Simulation summary

According to rev-vdW-DF2 with spin-orbit coupling, a 5-layer stack of BN in Ab Ba Cb Bc Cb stacking (stacking listed bottom to top, anions in uppercase) (remark: not checked against measurements) has an avg. ESP at layer 2 atoms minus avg. ESP at layer 1 atoms (bottom-up numbering) of 24.3 mV, an avg. ESP at layer 3 atoms minus avg. ESP at layer 2 atoms (bottom-up numbering) of -134.7 mV, an avg. ESP at layer 4 atoms minus avg. ESP at layer 3 atoms (bottom-up numbering) of -3.5 mV and an avg. ESP at layer 5 atoms minus avg. ESP at layer 4 atoms (bottom-up numbering) of -28.6 mV.
At the rev-vdW-DF2 with spin-orbit coupling level, a 3-layer stack of WSi2N4 in AbBcBbA BcCaCcB AbBcBbA stacking (sites lettered from the bottom, anions in capitals) (remark: not checked against measurements) shows an avg. ESP at layer 2 atoms minus avg. ESP at layer 1 atoms (bottom-up numbering) of 137.1 mV and an avg. ESP at layer 3 atoms minus avg. ESP at layer 2 atoms (bottom-up numbering) of -137.1 mV.
At the optB86b-vdW level, a 4-layer stack of WS2 in AbA BaB AcA CaC stacking (sites lettered from the bottom, anions in capitals) (remark: not checked against measurements) shows an avg. ESP at layer 2 atoms minus avg. ESP at layer 1 atoms (bottom-up numbering) of 7.4 mV, an avg. ESP at layer 3 atoms minus avg. ESP at layer 2 atoms (bottom-up numbering) of -57.4 mV and an avg. ESP at layer 4 atoms minus avg. ESP at layer 3 atoms (bottom-up numbering) of -7.9 mV.
According to HSE06 on r2SCAN+rVV10 geometries, MoS2 (5 ML, AbA BcB AbA CaC AcA stacking) (stacking listed bottom to top, anions in uppercase) (remark: not checked against measurements) has an avg. ESP at layer 2 atoms minus avg. ESP at layer 1 atoms (bottom-up numbering) of -42.4 mV, an avg. ESP at layer 3 atoms minus avg. ESP at layer 2 atoms (bottom-up numbering) of 51.0 mV, an avg. ESP at layer 4 atoms minus avg. ESP at layer 3 atoms (bottom-up numbering) of 50.6 mV and an avg. ESP at layer 5 atoms minus avg. ESP at layer 4 atoms (bottom-up numbering) of -6.7 mV.
According to rev-vdW-DF2 with spin-orbit coupling, a 4-layer stack of InSe in AbbA CaaC AbbA BccB stacking (sites lettered from the bottom, anions in capitals) (remark: not checked against measurements) has an avg. ESP at layer 2 atoms minus avg. ESP at layer 1 atoms (bottom-up numbering) of 32.2 mV, an avg. ESP at layer 3 atoms minus avg. ESP at layer 2 atoms (bottom-up numbering) of -9.4 mV and an avg. ESP at layer 4 atoms minus avg. ESP at layer 3 atoms (bottom-up numbering) of -29.3 mV.
At the optB86b-vdW level, a 6-layer stack of H-MoTe2 in AbA BcB AbA BcB AbA BcB stacking (stacking listed bottom to top, anions in uppercase) (remark: not checked against measurements) shows an avg. ESP at layer 2 atoms minus avg. ESP at layer 1 atoms (bottom-up numbering) of -42.4 mV, an avg. ESP at layer 3 atoms minus avg. ESP at layer 2 atoms (bottom-up numbering) of 49.7 mV, an avg. ESP at layer 4 atoms minus avg. ESP at layer 3 atoms (bottom-up numbering) of -49.8 mV, an avg. ESP at layer 5 atoms minus avg. ESP at layer 4 atoms (bottom-up numbering) of 49.8 mV and an avg. ESP at layer 6 atoms minus avg. ESP at layer 5 atoms (bottom-up numbering) of -60.6 mV.
At the optB86b-vdW level, a 3-layer stack of MoSi2N4 in AbBcBbA BcCaCcB AbBcBbA stacking (stacking listed bottom to top, anions in uppercase) (remark: not checked against measurements) shows an avg. ESP at layer 2 atoms minus avg. ESP at layer 1 atoms (bottom-up numbering) of 135.0 mV and an avg. ESP at layer 3 atoms minus avg. ESP at layer 2 atoms (bottom-up numbering) of -135.0 mV.
At the DFT (LDA) level, a 4-layer stack of MoSe2 in AbA CaC BcB CbC stacking (sites lettered from the bottom, anions in capitals) (remark: not checked against measurements) shows an avg. ESP at layer 2 atoms minus avg. ESP at layer 1 atoms (bottom-up numbering) of 81.1 mV, an avg. ESP at layer 3 atoms minus avg. ESP at layer 2 atoms (bottom-up numbering) of 66.7 mV and an avg. ESP at layer 4 atoms minus avg. ESP at layer 3 atoms (bottom-up numbering) of -12.7 mV.
According to DFT (LDA), a 5-layer stack of WSe2 in AbA BcB CaC AcA CbC stacking (sites lettered from the bottom, anions in capitals) (remark: not checked against measurements) has an avg. ESP at layer 2 atoms minus avg. ESP at layer 1 atoms (bottom-up numbering) of -52.2 mV, an avg. ESP at layer 3 atoms minus avg. ESP at layer 2 atoms (bottom-up numbering) of -64.4 mV, an avg. ESP at layer 4 atoms minus avg. ESP at layer 3 atoms (bottom-up numbering) of -2.2 mV and an avg. ESP at layer 5 atoms minus avg. ESP at layer 4 atoms (bottom-up numbering) of -76.9 mV.
According to HSE06 on r2SCAN+rVV10 geometries, a 4-layer stack of GaSe in AbbA BccB AbbA BccB stacking (sites lettered from the bottom, anions in capitals) (remark: not checked against measurements) has an avg. ESP at layer 2 atoms minus avg. ESP at layer 1 atoms (bottom-up numbering) of -7.6 mV, an avg. ESP at layer 3 atoms minus avg. ESP at layer 2 atoms (bottom-up numbering) of 16.2 mV and an avg. ESP at layer 4 atoms minus avg. ESP at layer 3 atoms (bottom-up numbering) of -23.5 mV.